{"formula": "LaScIn2O6", "sg": "P-3m1", "xc": "DFT (PBEsol)", "density [g/cm³]": 5.977, "mean distance to the nearest neighbour [Å]": 2.146, "lattice constant a [Å]": 3.659, "lattice constant c [Å]": 12.21, "mean distance from the Sc site to its 6 nearest neighbours [Å]": 2.258}
{"formula": "Cr5Co10In4Bi", "sg": "R-3m", "xc": "DFT (PBE)", "largest spin moment on one atom [μB]": 2.310}
{"formula": "MnFe3B4", "sg": "Pm", "xc": "DFT (PBE)", "volume [Å³/atom]": 8}
{"formula": "AuBi3", "sg": "P4/mmm", "xc": "DFT-LDA", "formation energy [eV/atom]": 0.1}
{"formula": "A15 Mo3Al", "case": "-1.2% biaxial strain in the (001) plane", "xc": "DFT (PBEsol)", "volume [Å³/atom]": 15}
{"formula": "SnSSe", "case": "two-dimensional (2D) nanosheet", "xc": "HSEsol", "calculated band gap [eV]": 0.8}
{"formula": "Ba2ZrPbO6", "sg": "P4/mmm", "case": "+3% uniaxial strain along [001]", "xc": "DFT (PBEsol)", "calculated smallest direct gap [eV]": 0.547}
{"formula": "Cu2GaScO4", "sg": "P-3m1", "xc": "SevenNet-0 (machine-learned potential)", "remark": "without LO-TO splitting", "highest zone-center phonon [cm-1]": 702}
{"formula": "GaAl2N3", "sg": "P3m1", "xc": "PET-OMat-S (machine-learned potential)", "volume [Å³/atom]": 11}
{"formula": "lutetium fluoride (LuF3)", "sg": "P-3m1", "case": "-1.2% uniaxial strain along [0001]", "xc": "PBE+D3", "volume [Å³/atom]": 14}
{"formula": "LiNbO3-type iron(II) titanate", "xc": "DFT (PBE)", "remark": "doubtful: the gap is so narrow that the bands may be crossed or inverted", "calculated smallest direct gap [eV]": 0.225}
{"formula": "copper diphosphide (CuP2)", "sg": "P2_1/c", "xc": "DFT (PBEsol)", "remark": "doubtful", "static dielectric constant": 18}